Calculated properties

Q: What does PBEsol give for TiTaC2 (P-6m2)?
A: The cell volume per atom is 12.4 Å^3/atom.